Simulation summary

RhNiHg2 [#123] was studied in DFT (PBEsol), where its bulk modulus B equals 164 GPa.